Calculated properties

With r2SCAN meta-GGA, we obtain for Sn$_2$LaNbO$_6$ (No. 225) (remark: doubtful: it includes the strain energy of another functional's geometry) a ΔH$_f$ of -2.07 eV per atom.